Computed values

Calculations on MnOF [Pnma] (-1.5% biaxial strain in the (100) plane, other dimensions held) with rev-vdW-DF2 yield a magnetization M of 1.3 μ_B/atom.